With r2SCAN+U, we obtain for V4SrO9 (P4/n, no. 85) (remark: without scattering by spins) a lattice thermal conductivity along a at 600 K by the Boltzmann equation in r2SCAN+U of 4.51 W/(m K), a lattice thermal conductivity along b at 600 K by the Boltzmann equation in r2SCAN+U of 4.51 W/(m K), a lattice thermal conductivity along c at 600 K by the Boltzmann equation in r2SCAN+U of 1.86 W/(m K), a lattice thermal conductivity in its best direction at 600 K by the Boltzmann equation in r2SCAN+U of 4.51 W/(m K) and a mean lattice thermal conductivity with one isotope of each element at 600 K by the Boltzmann equation in r2SCAN+U of 3.64 W/(m K).